Computed values

[r2SCAN+SOC] BaPt4Si4 in I4/m, (100) face, thickness t = 8.4 Å: work function φ = 4.21 eV
[r2SCAN+SOC] SrMgAl4 in P6/mmm, (10-10) surface, 12.0 Å film: work function φ = 4.18 eV
[hybrid DFT (HSE06)] IrZn8, slab model of the (100) surface, t_film ≈ 8 Å, surface ∥ parent {110}_cubic, outermost Zn → Ag: work function φ = 4.14 eV
[DFT (r2SCAN)] NbW4 in C2/m, (100) face, thickness t = 19.4 Å: work function φ = 4.38 eV